First-principles data

Tl4(OCN)Cl3 in Cm
functional: r2SCAN meta-GGA
average volume per atom: 27.0 Å³/atom